| formula | symmetry | system | functional | remark | result |
|---|---|---|---|---|---|
| Rb2Y3BO4N2 | R-3m, rhombohedral | - | r²SCAN0 | - | calculated band gap 5.04 eV |
| SrCa3 | Pm-3m | - | PBEsol | - | bulk modulus 16 GPa |
| V2TeO7 | P212121, orthorhombic | - | r2SCAN | - | V/N 16.4 Å^3/atom |
| HfRhAs | P63mc, hexagonal | - | r2SCAN | - | density 10.91 g/cm³; energy above the convex hull of competing phases 57 meV atom⁻¹; atomisation energy per atom 5.91 eV/atom; D(E_F) 0.01 per eV per atom |
| Sr4U2O9 | P21/c, monoclinic | - | r²SCAN+U | - | density 6.70 g/cm³; energy above the convex hull of competing phases -44 meV atom⁻¹ |
| Ta6SnC5 | P-3m1, trigonal | - | r2SCAN | - | V/N 12.7 Å^3/atom |
| Mn2Fe3Ge3 | P63/mmc | - | r2SCAN | the magnetic order is undecided | net magnetization 1.67 Bohr magnetons per atom |
| Li2WO4 | Fd-3m | - | r2SCAN | - | electron self-trapping energy 1.03 eV; depth of the electron polaron state below the conduction band minimum 2.38 eV; W-site electron polaron level below the conduction band edge 2.38 eV |
| Pd5Se4 | P42/m, tetragonal | (110) face | BEEF-vdW, on RPBE's structures | - | energy of adsorption E_ad of carbon at the BEEF-vdW level 3.00 eV; ΔE_CH3* (BEEF-vdW) 0.68 eV; difference in adsorption energies (C minus CH3) at the BEEF-vdW level 2.32 eV |
| TiV2Tc2 | R-3m, rhombohedral | - | r2SCAN | - | bulk modulus 219 GPa |
| ordered Ge0.125Si0.875C | R3m, rhombohedral | neutral C vacancy, at the C-rich extreme | r2SCAN | - | ΔE_f 2.96 eV |
| Ga3Te2Se | Cmcm, orthorhombic | (001) face | r²SCAN+rVV10 | - | surface formation energy 0.12 J/m² |
| Na4Mg2Sn6B9N9Se16 | P-6m2, hexagonal | - | HSE06 | - | calculated E_g^dir 1.29 eV |
| Ba3GeI2 | C2/m | - | HSE06 | - | calculated band gap 0.63 eV |
| GdZr6TaO16 | I-4m2 | - | r2SCAN | the magnetic order is undecided | largest site-resolved magnetic moment 6.86 μB; net magnetization 0.30 T; energy of the lowest non-ferromagnetic order relative to the ferromagnetic state -1 meV per magnetic atom |
| AcSc7In8F48 | P-1, triclinic | - | r²SCAN0 | - | calculated band gap 9.44 eV |
| Cs4Ti3Cl10 | Cmce, orthorhombic | - | r²SCAN+U | - | formation energy -2.10 eV/atom |
| Mn8Si2B3 | Pmmn | (001) surface | r2SCAN | on the Mn side of (001), with the saddle 0.10 eV below the gas | E_a(N2(g) dissociative adsorption, r2SCAN) 0.00 eV |
| pyrochlore Gd2Hf2O7 | - | - | HSE06, on the structure from r²SCAN, of the electrons alone, at long wavelengths | - | birefringence magnitude 0.000; optical index n 2.014 |
| SmNi4Sn2 | I4/mcm, tetragonal | - | r2SCAN | 4f moments left out | net magnetization 0.00 Bohr magnetons per atom |
| TaNi7P2 | I4/mmm, tetragonal | (001) face, alternative termination, non-spin-polarized | r2SCAN | - | surface formation energy 1.69 J/m² |
| Mg2CdAs2 | Ibca, orthorhombic | - | r2SCAN | - | formation energy -0.58 eV/atom |
| Rb2Sc6Te9 | P-62m, hexagonal | - | r²SCAN+rVV10 | - | shear modulus 19 GPa; modulus of elasticity 49 GPa |
| Cu6TaO8Cl | Fm-3m, cubic | - | r²SCAN+U+rVV10 | - | density 6.40 g/cm³; energy above the convex hull of competing phases 12 meV atom⁻¹ |
| Ni16CoSi7O32 | Cm, monoclinic | - | r²SCAN+U | - | largest site-resolved magnetic moment 1.81 μB; net magnetization 0.00 T; energy of the lowest non-ferromagnetic order relative to the ferromagnetic state -12 meV per magnetic atom |
| ZnAlAsSe | R3m, rhombohedral | (11-20) face | r²SCAN+rVV10 | - | surface formation energy 0.77 J/m² |
| PaTe3 | P21/m, monoclinic | (001) face | r²SCAN+rVV10 | - | electron work function 5.06 eV |
| ZnZrSe3 | P-3m1 | - | r2SCAN | - | density 5.05 g/cm³; energy above the convex hull of competing phases 69 meV atom⁻¹; atomisation energy per atom 4.16 eV/atom |
| Mg7MoInSn7Sb16 | P1, triclinic | - | r²SCAN+rVV10 | - | V/N 34.1 Å^3/atom |
| PbGaF7 | P21, monoclinic | - | r²SCAN+rVV10 | - | splitting between the lowest and next conduction bands at the conduction band minimum 2.40 eV; minimum splitting between the top two valence bands near the VBM 0.00 eV; m_h* along the lightest direction 10.78 m_e; effective hole mass m_h* along the direction of largest mass 22.91 m_e; energy separation between the VBM and the opposite-spin valence band edge 0.00 eV; VB1–VB2 splitting at the VBM 0.00 eV |
| BiInOF4 | P21/c, monoclinic | - | r²SCAN+rVV10 | - | net magnetization 0.00 Bohr magnetons per atom |
| TiMo5HTe8 | P31, trigonal | - | r2SCAN | - | formation energy -0.36 eV/atom |